First-principles data

Q: What does HSE06 at r2SCAN's lattice give for a vacancy of O next to interstitial H in theta-Al2O3 (C2/m) (charge -1, at a 3-fold site of O, Cs symmetry)?
A: The interatomic distance d_H–Al from the defect H, averaged over 2 adjacent Al atoms is 1.600 angstrom.